Simulation summary

tetragonal Ga₂Th [I4₁/amd], In_Ga defect, under +1.6% of biaxial strain in the (001) plane, 25% In
functional: HSE03
calculated gap between filled and empty levels: 0.000 eV

trigonal MoSe₂Te₂W [P3m1], Bi_Se defect (site 1 of 4), 1 in 16
functional: r²SCAN
remark: doubtful: the moment doesn't fit the electron count, so bands are partly filled on this k-mesh
calculated gap between filled and empty levels: 0.000 eV

hexagonal Mo₃Se₈W [P-6m2], Sn_Mo defect (site 1 of 2), 1 in 9
functional: PBE0
remark: doubtful: the moment doesn't fit the electron count, so bands are partly filled on this k-mesh
calculated gap between filled and empty levels: 0.000 eV
net spin moment of the cell: 0.500 μB
largest spin moment on one atom: 0.250 μB

In3Ga5Te3Se5 [P3m1], neutral Se vacancy (site 1 of 5), 48-atom cell
functional: r2SCAN+rVV10
calculated gap between filled and empty levels: 0.071 eV

trigonal S₃SeSnTi [P3m1], Te_Se defect, 1 in 4
functional: LDA
calculated gap between filled and empty levels: 0.000 eV

Li2PNO2 [Cmc21], neutral N vacancy, 48-atom cell
functional: PBEsol
calculated gap between filled and empty levels: 0.484 eV

Si2GeSn [R3m], neutral Si-on-Ge antisite, 28-atom cell
functional: PBEsol
calculated gap between filled and empty levels: 0.000 eV

ReSTe [I-4m2, #119], neutral sulfur antisite on the rhenium site, calculated in a cell of 24 atoms
functional: PBE0
calculated gap between filled and empty levels: 0.000 eV